Simulation summary

Compound; Space group; Case; Theory; Calculated smallest direct gap [eV]
Cs2SrSn2S4; C2/m; (110) surface, 7.9 Å film; hybrid DFT (HSE06); 2.238
Rb4KH5; R-3m; (11-20) surface, 6.2 Å film; HISS; 3.460
KAg2VO4; I-42m; -; DFT (r2SCAN); 1.546
AlBP2; Pmn21; -; HISS; 1.655
ZrPtSSe3; Cm; two-dimensional (2D) nanosheet, 2-layer; rVV10; 0.431
Ba2SrS3; P-3m1; -; HSEsol; 3.317
ordered Mg0.4Cd0.6Se0.4Te0.6 (100) surface; Imm2; t_film = 4.5 Å; hybrid DFT (HSE06); 2.747
ordered CdS0.4Se0.2Te0.4; Cm; -; DFT (r2SCAN); 0.906
Ca6S5; C2/m; (010) surface, 6.0 Å film; hybrid DFT (HSE06); 1.679
BaAgSbSe3 (010) surface; P21/m; t_film = 8.5 Å; hybrid DFT (HSE06); 1.783
Sr2AgO2Br (11-20) surface; R-3m; t_film = 8.0 Å; DFT (r2SCAN); 2.601
Ba2TaN3 (001) surface; C2/c; t_film = 19.7 Å; HSE12s; 2.852
ScInS2; -; (11-20)-oriented slab, ≈7-Å-thick layer with the outermost S substituted by O, indices in the ordered crystal's lattice basis; HSEsol; 2.100
CsHgBiF6; P312; -; HSE12+SOC; 5.212
Rb3CoH6; Fm-3m; (110) surface, 6.0 Å film; DFT (r2SCAN); 1.351
BaMgO2 (010) surface; Pnma; t_film = 8.7 Å; hybrid DFT (HSE06); 3.250
BaPdO3 (110) surface; C2/m; t_film = 9.7 Å; DFT (r2SCAN); 1.996
Sn3S4Se2; R3; two-dimensional (2D) nanosheet, 1-layer; r2SCAN+D3(BJ); 1.885
MgCd2STe2 (010) surface; Imm2; t_film = 6.6 Å; DFT (r2SCAN); 2.206
SrMgGe (001) surface; Pnma; t_film = 4.2 Å; HISS; 0.732
LiBeAs; P63mc; (11-20) surface, 5.8 Å film; HISS; 1.796
CaZrNi2Sb2 (11-20) surface; R3m; t_film = 8.7 Å; DFT (LDA); 0.227
MgGeF4; P1; two-dimensional (2D) nanosheet, 1-layer; HSEsol; 6.742
FrPbSb (110) surface; C2/m; t_film = 8.6 Å; DFT (r2SCAN); 0.649
SnGe2Se2Te; Cmc21; (110) surface, 11.4 Å film; hybrid DFT (HSE06); 1.479
BiSO3F; P21/m; (010) surface, 14.2 Å film; HSEsol+SOC; 3.199
Bi2SO6; C2/c; -; DFT (r2SCAN); 3.582
LiAg3Cl4 (100) surface; I-42m; t_film = 11.6 Å; hybrid DFT (HSE06); 3.491
ordered Sn0.4Ge0.6Se0.4Te0.6 (11-20) surface; R3m; t_film = 8.3 Å; rMS-RPBEl; 0.924
ThOI2; R3m; two-dimensional (2D) nanosheet, 4-layer; HSE12; 2.757
Al2S2Se; C2/m; sheet, 1 layer; HISS; 4.104
Li4CuNBr2; Immm; -; WC; 1.279